SrMgPd4Sn2 (R-3m), (11-20) surface, 6.8 Å film | HSE12s (remark: doubtful) | density of states within about 0.2 eV of the Fermi level 0.354 states/eV per atom
ZrCoNiSn(110) (F-43m), 8.8 Å film | GGA-PBEsol | density of states within about 0.2 eV of the Fermi level 0.786 states/eV per atom
RuNi5(001) (Pmmn), 10.0 Å film | r²SCAN+rVV10 | density of states within about 0.2 eV of the Fermi level 0.826 states/eV per atom | spin polarisation near the Fermi level -64.23 % | largest spin moment on one atom 2.103 μB
Sc4PdAg3(110) (P4/mmm), 11.8 Å film | r²SCAN+SOC (remark: doubtful: the k-mesh, or the interpolation on it, may be too coarse) | density of states within about 0.2 eV of the Fermi level 0.811 states/eV per atom
Y5AuCu4 (P4/mmm), (101) surface, 10.2 Å film | N12 | density of states within about 0.2 eV of the Fermi level 0.704 states/eV per atom
AgCu3Al3(11-20) (R3m), 6.9 Å film | r²SCAN | density of states within about 0.2 eV of the Fermi level 0.345 states/eV per atom
CaLaNiCu (Amm2) | GGA-PBEsol | density of states within about 0.2 eV of the Fermi level 0.739 states/eV per atom | mean Fermi velocity 3.521 10⁵ m/s | shear modulus (Hill average) 19.96 GPa | Young's modulus (Hill average) 52.90 GPa | Poisson's ratio (Hill average) 0.325 | longitudinal speed of sound in a polycrystal 3.702 km/s
ordered AgBr0.5Cl1.5 (Pm) | LDA | density of states within about 0.2 eV of the Fermi level 0.752 states/eV per atom
Ru4Ir (R-3m) | HSE | density of states within about 0.2 eV of the Fermi level 0.797 states/eV per atom
BaIrIn2 (R3m), (11-20) surface, 9.3 Å film | GGA-PBEsol | density of states within about 0.2 eV of the Fermi level 0.795 states/eV per atom
LaGa2Al4 (Cmmm), (100) surface, 4.2 Å film | TM (remark: doubtful) | density of states within about 0.2 eV of the Fermi level 0.430 states/eV per atom
VMo4(0001) (R-3m), 8.9 Å film | r²SCAN | density of states within about 0.2 eV of the Fermi level 0.909 states/eV per atom
Ta4AlSi(100) (I422), 6.2 Å film | HSE12s | density of states within about 0.2 eV of the Fermi level 0.958 states/eV per atom
NiCuAl2 (R3m), (11-20) surface, 4.1 Å film | SOGGA | density of states within about 0.2 eV of the Fermi level 0.716 states/eV per atom
YScGe2(010) (Pmc21), 11.1 Å film | r²SCAN | density of states within about 0.2 eV of the Fermi level 0.647 states/eV per atom
Zn2SnAs3(010) (Cc), 6.1 Å film | r²SCAN | density of states within about 0.2 eV of the Fermi level 0.857 states/eV per atom
HfTaSi, thin (100)-oriented layer, about 11 Å thick (on the ordered crystal's own axes), with Mo for the outermost Ta | HSE | density of states within about 0.2 eV of the Fermi level 0.500 states/eV per atom
HfTaW2Si2 (Fmm2), (110) surface, 8.7 Å film | AM05 | density of states within about 0.2 eV of the Fermi level 0.792 states/eV per atom
Ba3LaO4(010) (C2/m), 7.5 Å film | r²SCAN+D3(BJ)-ATM | density of states within about 0.2 eV of the Fermi level 0.370 states/eV per atom
RuZn3, thin (100)-oriented layer, about 7 Å thick, with Cd for the outermost Zn | GGA-PBEsol | density of states within about 0.2 eV of the Fermi level 0.612 states/eV per atom | spin polarisation near the Fermi level -8.38 % | largest spin moment on one atom 0.413 μB
Zr3Ga7(110) (C2/m), 7.7 Å film | WC | density of states within about 0.2 eV of the Fermi level 0.426 states/eV per atom
Ti5Ni6Al(001) (Immm), 6.0 Å film | r²SCAN | density of states within about 0.2 eV of the Fermi level 0.775 states/eV per atom
TiMo4 (R-3m), (0001) surface, 9.1 Å film | HSE | density of states within about 0.2 eV of the Fermi level 0.600 states/eV per atom
Mo2C(110) (Pbcn), 7.4 Å film | r²SCAN | density of states within about 0.2 eV of the Fermi level 0.672 states/eV per atom